SnSi₅C₆ [R3], P incorporated on the C sublattice (site 2 of 4), 1 of 24 replaced by SCAN (remark: doubtful: it includes the strain energy of another functional's geometry) -> ΔE_sub 2.48 eV